Simulation summary

With r2SCAN meta-GGA, we obtain for CaGa2N2P2Si (Fmm2) (remark: doubtful: the cell and its end members may not have kept one structure) an energy relative to the composition-weighted average of CaGa2SiN4 and CaGa2SiP4 in their I-42m forms of 136.9 meV atom⁻¹.
With SevenNet-0 (machine-learned potential), we obtain for CaGa2NP3Si (Cm) (remark: doubtful: the cell and its end members may not have kept one structure) an energy relative to the composition-weighted average of CaGa2SiN4 and CaGa2SiP4 in their I-42m forms of 46.18 meV atom⁻¹.